Simulation summary

transition-state theory on r2SCAN+rVV10 gives the reaction C7H18NO2Si* → C3H8N* + C4H10O2Si* at a full inhibitor layer of (3-aminopropyl)triethoxysilane (bound by APTES → SiC7H18NO2* + C2H5O*; 1.3 per nm²) on bare W(110) (1.48 nm² cell) (remark: this method missed its lab check on layers' densities and losses; with estimated vibrations) an Arrhenius activation energy of the forward reaction at 250 °C of 0.74 eV, a log₁₀(A_f/s⁻¹) at 250 °C of 13.2, a log10 of the forward rate coefficient in s⁻¹ at 250 °C of 6.1 and a log10 of the gross forward rate per site in s⁻¹ at 250 °C, not corrected for the reverse reaction of 6.1.
transition-state theory on optB88-vdW//r2SCAN+rVV10 predicts that bis(ethylcyclopentadienyl)ruthenium adsorbed on a full inhibitor layer of p-toluidine (bound by toluidine → C7H8N* + ½ H2; 1.9 per nm²), less one molecule per cell, on bare Ru(0001) (1.57 nm² cell) (remark: not checked against measurements; with estimated vibrations) has an Arrhenius E_a for molecular desorption at 250 °C of 2.18 eV, a log10 of the rate coefficient for molecular desorption in s⁻¹ at 150 °C of -7.5, a log10 of the rate coefficient for molecular desorption in s⁻¹ at 250 °C of -2.5 and a log10 of the rate coefficient for molecular desorption in s⁻¹ at 350 °C of 0.8.
r2SCAN+rVV10 predicts that the reaction Ru(tmm)(CO)3 → Ru(tmm)(CO)2* + CO (Ru(tmm)(CO)3 = tricarbonyl(trimethylenemethane)ruthenium) at a full inhibitor layer of octylphosphonic acid (bound by OctPO3H2 + OH* → PC8H18O3* + H2O; 4.1 per nm²), less one molecule per cell, on a-SiO2 with a surface OH coverage of 4.1 per nm² (A = 1.45 nm² per cell) (remark: not checked against measurements; one patch of a glass that a learned potential made; the reference layer relaxed to a lower form; the slab has a lower form) has a ΔE, separated reactants → adsorbed products of 1.61 eV.
transition-state theory on HSE06-D3(BJ)//r2SCAN+rVV10 predicts that the reaction O-H* + HfCl4 → O-HfCl3* + HCl at a full inhibitor layer of butanethiol (bound by BuSH + OH* → C4H9S* + H2O; 3.8 per nm²) on OH-terminated monoclinic HfO2(-111) (2.3 terminal and 2.3 bridging OH nm⁻²) (at a gas pressure of 10 Pa, in a 1.31 nm² simulation cell) (remark: not checked against measurements; from a constrained structure, not a true saddle; other bonds change too; the true top may be higher; with estimated vibrations) has a log10(net TOF / s⁻¹) at 150 °C, without competing reactions of -7.4, a log10(net TOF / s⁻¹) at 250 °C, without competing reactions of -5.7 and a log10(net TOF / s⁻¹) at 350 °C, without competing reactions of -5.0.
transition-state theory on r2SCAN+rVV10 gives the reaction [C9H15N2]* + Ru(tmm)(CO)3 → [C9H15N2]Ru(tmm)(CO)2* + CO (Ru(tmm)(CO)3 = tricarbonyl(trimethylenemethane)ruthenium) at a full inhibitor layer of 1,3-diisopropylimidazol-2-ylidene (bound by IiPr → C9H15N2* + ½ H2; 1.7 per nm²) on clean TiN(100) surface (at a gas pressure of 10 Pa, in a 1.78 nm² simulation cell) (remark: not checked against measurements; from a constrained structure, not a true saddle; its electronic state is in doubt; with estimated vibrations) a log10 of the attempt frequency for reaction from the adsorbed state in s⁻¹ at 250 °C of 13.1 and a log10(k/s⁻¹) from the adsorbed state at 250 °C of -33.1.
transition-state theory on rev-vdW-DF2//r2SCAN+rVV10 predicts that hydridodimethylaluminium adsorbed on a full inhibitor layer of aniline (bound by aniline → C6H6N* + ½ H2; 5.4 per nm²) on bare copper(111) (A = 1.48 nm² per cell) (remark: not checked against measurements; with estimated vibrations) has a log10 of the rate coefficient for molecular desorption in s⁻¹ at 150 °C of 12.9.